DFT results

Calculations on an Al atom (bonded to 3 O of the surface) of the adsorbed product of the step O-H* + (O)2AlMe* → (O)3Al* + CH4 (earlier: AlMe3 monomer binds at O-H and loses Me as CH4, then the grafted group loses Me as CH4 to another O-H) on SiO₂ (amorphous, 4.1 surface OH per nm²) (coverage 0.69 × 10¹⁴ cm⁻²) with PBEsol ΔSCF on r2SCAN+rVV10 geometries (remark: not checked against measurements; one small patch, and a learned potential made the glass; the surface is metastable, as it has a lower form; the product may have lower forms) yield a core-level Al 2p3/2 binding-energy shift (relative to Al bonded to 3 C in gaseous AlMe3) of 2.17 eV.
With r2SCAN meta-GGA, we obtain for O(N)-N(B) in hexagonal boron nitride (at the measured lattice, charge +1, Cs symmetry, atom: the defect's N, with 2 N as neighbours) a bond angle N-N-N of 120 degrees.
Calculations on the reaction In(NH2)* + F* + NH3(g) → In(NH2)2* + HF(g) at a top In atom (originally bonded to 3 O and 3 F) on fluorinated bixbyite In2O3(111), with 3.4 F per nm² (1.78 nm² cell) with HSE06-D3(BJ)//r2SCAN+rVV10 (remark: not checked against measurements) yield a reaction energy of the ligand's uptake of 0.66 eV.
With r2SCAN meta-GGA, we obtain for an In atom (neighbours O at 2.05, 2.07, 2.09, 2.18 and 2.24 Å; nearest metal Zn at 2.90 Å; 2.28 Å from the defect) at an O vacancy (charge +2; the missing O was bonded to 4 In; nearest metals In at 2.1 Å, In at 2.3 Å, In at 2.5 Å, In at 2.6 Å and In at 3.3 Å) in amorphous In-Zn-O with In:Zn = 2:1 (remark: not checked against measurements; a learned potential made the glass; without the cell's charged background, about 0.2 eV higher per unit of positive charge; with the core hole its sign may differ) an initial-state In 1s binding-energy shift (relative to its element's mean in the defect-free film) of -0.05 eV and an initial-state In 1s binding-energy shift (relative to the same atom without the defect) of 0.70 eV.
With rev-vdW-DF2//r2SCAN+rVV10, we obtain for the etch step (*Ge)(*GeF)(*Si)SiF + F(g) → (*Ge)(*GeF)SiF2 + *Si• (F• breaking the Si-Si back bond) on Si₀.₅Ge₀.₅(100)-(2×1) with one F per dimer atom (site with one Si atom initially bonded to one F (1.59 Å), one Si (2.36 Å) and two Ge (2.39, 2.47 Å), 1.22 nm² surface cell) (remark: not checked against measurements; a structure isn't fully relaxed; its electronic state is in doubt; one random arrangement of the alloy) a reaction energy (from the separated reactants to the product) of -3.99 eV.
With r2SCAN ΔSCF on r2SCAN+rVV10 geometries, we obtain for an N atom (in C4H12HfN2; bonded to 2 C and Hf, and to Hf of the surface) of the adsorbed product of the step O-H* + O-Hf(NMe2)3* → (O)2Hf(NMe2)2* + HNMe2 (earlier: Hf(NMe2)4 binds at O-H and loses NMe2 as HNMe2) on HfO₂ (amorphous, 6.7 surface OH per nm²) (coverage 0.84 × 10¹⁴ cm⁻²) (remark: its lab check passed, but had no case like this; one small patch, and a learned potential made the glass; the product may have lower forms) a core-level N 1s binding energy (from the vacuum level of the adsorbate-free surface, calibrated to one measured line) of 402.23 eV.
Calculations on an amorphous Si₃N₄ model with F and NH, rearranged, after 3.4 HF per square nanometre have adsorbed (surface unit cell of 1.16 nm²) with r2SCAN+rVV10 (remark: a rebuilt layer, which a real surface needn't reach; from a provisional projection; one patch of a glass that a learned potential made) yield a mean H-N ICOHP (added H bonded to 1 N) of -8.93 eV and a mean H-N bond order ICOBI (added H bonded to 1 N) of 0.83.
Calculations on the band of the Ge-H stretch of GeH bonded to three Ge (one mode per cell) beside the reacting site before the step SiH3CH3(g) → SiH2CH3* + H* (at two bonded surface atoms (bare Ge and bare Ge)) on Ge(110) with adsorbed H covering the rest of the surface (1.4 nm² supercell) with GGA-PBEsol yield a mean length of the stretching bonds of 1.558 Å.
Calculations on one Br atom on a free-standing h-BN monolayer with a single-hexagon pore (six atoms removed), each of the 6 pore-edge atoms saturated by one H with HSE06-D3(BJ) on r2SCAN+rVV10 geometries (remark: barely checked against measurements) yield a binding energy (at its deepest site, against the free atom, positive if bound) of 0.48 eV, an energy relative to ½ Br2 (at its deepest site) of 0.67 eV and an energy relative to an adatom on the pristine sheet (at its deepest site) of -0.06 eV.
With rev-vdW-DF2, we obtain for the formation of SiH₂I* and I* from SiH₂I₂* on the Co/Si-terminated CoSi(100) slab with CH₂CHCH₂ preadsorbed at a surface density of 3.4 nm⁻² (1.17 nm² surface supercell) (remark: not checked against measurements; the layer rearranges into a higher form than its reference, and a lower one may exist; it may split as it lands) a reaction energy (each species adsorbed separately) of -0.92 eV.
Calculations on a surface N atom (bonded to 3 Ga, and to Ga of the adsorbate; level with the adsorbate-free surface's top heavy atom; one of 2 alike) beside reacted GaMe3 (split into CH3Ga (on Ga and N) and 2 × CH3 (on Ga)) on bare GaN(10-10) surface (coverage 1.01 × 10¹⁴ cm⁻²) with HSE06 ΔSCF on r2SCAN+rVV10 geometries (remark: its lab check passed, but had no case like this; other products may be lower) yield a core-level N 1s binding energy (from the vacuum level of the adsorbate-free surface, calibrated to one measured line) of 401.76 eV and a core-level N 1s binding-energy shift (relative to the substrate's own line) of -0.03 eV.
Calculations on the band of the O-H stretch of weakly hydrogen-bonded OH bonded to two Al (one mode per cell) at the reacting site after the step O-H* + Hf(MeCp)2Me(OMe) → O-Hf(MeCp)2(OMe)* + CH4 on hydroxylated α-Al2O3(0001), with 15.3 bridging OH per nm² (1.4 nm² cell) with GGA-PBEsol (remark: the product may have lower forms) yield a mean length of the stretching bonds of 0.974 Å.
With PBEsol on HSE06 geometries, we obtain for Ti(Mg)-Al(Mg) in MgO (magnesia) (charge +1, spin 1, about C2v symmetry, nucleus: Al with 6 O at 1.95 to 1.97 Å, part of the defect, 3.0 Å from the atom with the most spin) (remark: the isotropic part lacks core polarization) an isotropic ²⁷Al hyperfine coupling a of 27.4 MHz and an axial ²⁷Al hyperfine coupling b (A∥ = a + 2b) of 0.61 MHz.
With r2SCAN meta-GGA, we obtain for a V_O–F pair near the monoclinic HfO₂(001)/amorphous SiO₂ heterointerface (0.2 Å from interface 1 in m-HfO₂) (remark: one site in one model; the defect moves or rebonds away from this site; includes a wider rearrangement of the stack; its depth differs with its charge; not checked against measurements) a binding energy (positive if bound) relative to a free F atom (charge +1 before and after) of 7.23 eV, a binding energy (positive if bound) relative to a free F atom (charge -1 before and after) of 6.42 eV, a binding energy (positive if bound) relative to a free F atom (Fermi level at the VBM of monoclinic HfO2) of 2.43 eV, a binding energy (positive if bound) relative to a free F atom (Fermi level at mid-gap of monoclinic HfO2) of 4.72 eV and a binding energy (positive if bound) relative to a free F atom (Fermi level at the CBM of monoclinic HfO2) of 6.42 eV.
Calculations on an O vacancy with added F (charge +1; at the Si0.75Ge0.25/SiO2 interface at the channel's upper face; nearest its centre are F at 0.0 Å, Si at 1.8 Å and Si at 1.8 Å) in a stack of HfO₂/SiO₂ on Si₀.₇₅Ge₀.₂₅(001) pseudomorphically strained to Si with PBEsol on HSE06 geometries (remark: atoms' shifts narrowly missed their lab check; one small model of the interface; the alloy is an ordered stand-in) yield an initial-state Si 2p binding-energy shift caused by the defect (mean over 2 atoms 1.8 Å from the defect's centre) of 1.15 eV, an initial-state O 1s binding-energy shift caused by the defect (mean over 2 atoms 2.5 Å from the defect's centre) of 0.72 eV, an initial-state Si 2p binding-energy shift caused by the defect (mean over 2 atoms 3.2 Å from the defect's centre) of 0.46 eV, an initial-state Ge 2p binding-energy shift caused by the defect (one atom 3.2 Å from the defect's centre) of 0.46 eV, an initial-state Si 2p binding-energy shift caused by the defect (one atom 3.3 Å from the defect's centre) of 0.47 eV and an initial-state Ge 2p binding-energy shift caused by the defect (one atom 3.6 Å from the defect's centre) of 0.36 eV.
With r2SCAN meta-GGA, we obtain for the Ru-Ru pair (Ru on Mo's site) in Mo in Im-3m (108-site supercell, 4.44 Å apart, on lattice sites 4.46 Å apart, sharing 2 host neighbours) a change in the relaxation volume on pairing of 0.1 Å³, a largest displacement of a host atom of 0.05 Å, a Bader charge of Ru of -0.83 e, a shortest Ru-Mo distance of 2.74 Å and a displacement of Ru off the lattice site of 0.01 Å.
Calculations on Ar trapped at a vacancy of Hf in HfN in Fm-3m with r2SCAN meta-GGA (remark: not checked against measurements; the small cell strains the interstitial, raising its energy) yield a log10 of the vacancies per host atom needed to trap half of the Ar (100 °C) of -107.5, a log10 of the vacancies per host atom needed to trap half of the Ar (400 °C) of -59.4 and a log10 of the vacancies per host atom needed to trap half of the Ar (800 °C) of -37.1.
Calculations on the SiH₃N(CH₃)₂* → SiH₂N(CH₃)₂* + H* step on Si-terminated CoSi₂(111) at an N,N'-diisopropylacetamidinate (iPr-amd) precoverage of 1.3 nm⁻² (1.49 nm² cell, iPr-amd: N,N'-diisopropylacetamidinate) with r2SCAN+rVV10//rev-vdW-DF2 (remark: the same calculation in rev-vdW-DF2 missed its lab check on clean surfaces' barriers; any barrier to entering the layer is left out) yield an energy of the transition state relative to the gas-phase reactant of -0.01 eV.
Calculations on the gas-phase reaction WF6 + Si(NH2)(OSiH3)3 → W(NH2)F5 + SiF(OSiH3)3 (second reactant: a molecular model of an amino group on oxide; surface modeled: silicon oxynitride) with r2SCAN-D4//ωB97X-D3(BJ) (remark: not checked against measurements; DFT didn't confirm the whole path) yield a transition-state enthalpy at 298 K (relative to the separated reactants, singlet path, step 1 of 2) of 29.3 kJ/mol.
Calculations on Li(Ga) in GaP (gallium(III) phosphide) (charge -1, spin 1/2, about C3v symmetry, nucleus: P with 4 Ga at 2.36 to 2.38 Å, 3.75 Å from the atom with the most spin, mean of 3 alike) with PBEsol on HSE06 geometries yield a net spin on the atom (in its Voronoi cell) of 0.041 electrons.
Calculations on an O atom (bonded to 4 In; 2.77 Å from the defect) at an O vacancy (charge +2; the missing O was bonded to 3 In and 1 Zn; nearest metals In at 2.2 Å, In at 2.3 Å, Zn at 2.7 Å, In at 2.7 Å and In at 3.4 Å) in amorphous In-Zn-O with In:Zn = 5:1 with HSE06 on r2SCAN geometries (remark: such values missed their lab check; a learned potential made the glass) yield a quadrupole coupling C_Q of ¹⁷O of -3.02 MHz.
With PBEsol on HSE06 geometries, we obtain for Fᵢ-S(Si) in Si (silicon) (charge 0, spin 1/2, about Cs symmetry, nucleus: Si with 4 Si at 2.36 to 2.37 Å, 5.88 Å from the atom with the most spin, mean of 3 alike) (remark: probably depends on the cell's size; sensitive to the k-mesh; the isotropic part lacks core polarization) an isotropic ²⁹Si hyperfine coupling a of -19.6 MHz and an axial ²⁹Si hyperfine coupling b (A∥ = a + 2b) of -0.25 MHz.
Calculations on a single Zn adatom at a B step (with a triangular microfacet) of Cu(111) with transition-state theory on PBEsol with r2SCAN+rVV10's prefactor (remark: the same calculation in r2SCAN+rVV10 missed its lab check on barriers) yield a rate per path of hopping along the step's foot (25 °C) of 1.7e+07 s⁻¹, a rate per path of hopping along the step's foot (100 °C) of 1.8e+08 s⁻¹, a rate per path of hopping along the step's foot (250 °C) of 2.7e+09 s⁻¹ and a rate per path of hopping along the step's foot (400 °C) of 1.2e+10 s⁻¹.
Calculations on Al on Ge's site next to F on O's site in α-quartz GeO2 in P3121 (charge -1, spin 1/2, about C1 symmetry, nucleus: F with 1 Al at 1.73 Å, part of the defect, 2.29 Å from the atom with the most spin) with HSE06 hybrid DFT (remark: this charge is never the stable one) yield a net spin on the atom (in its Voronoi cell) of 0.120 electrons, a net s spin on the atom (in its PAW sphere) of 0.008 electrons and a net p spin on the atom (in its PAW sphere) of 0.077 electrons.